Calculated properties

rev-vdW-DF2 gives ZrPtCoAl [F-43m] (remark: not the ground state) an E_f of -0.74 eV atom⁻¹.
PBEsol gives Fr2BaCl4 [I4/mmm] an E_f of -2.18 eV atom⁻¹.
PBEsol predicts that Ta2GeC [R3m] has an E_f of -0.55 eV atom⁻¹.
PET-MAD-S 1.6 (machine-learned potential) predicts that AlInGaBAs4 [Pm] has an E_f of -0.23 eV atom⁻¹.
PBEsol gives Hf6Mn3NiIr2 [Immm] an E_f of -0.50 eV atom⁻¹.
r2SCAN gives ordered Al0.75Ga0.25Te [Pm-3m] an E_f of -0.23 eV atom⁻¹.
PBEsol gives V3N2 [R-3c] an E_f of -1.19 eV atom⁻¹.
N12 gives Cu3AuInSn [P3m1] an E_f of -0.03 eV atom⁻¹.